Calculated properties

We ran mBEEF on rhombohedral GaCuS2 [R-3m] (remark: doubtful: it includes the strain energy of another functional's geometry) and found that its formation enthalpy is -0.42 eV atom⁻¹.

We ran PBEsol+DMFT on tetragonal CoPtAg2Al4 [P4mm] and found that its largest paramagnetic-state d-shell local moment at long times is 0.335 μB, its maximum instantaneous local moment of a d shell is 1.333 μB and its ratio of the quasiparticle effective mass to the band mass is 1.388.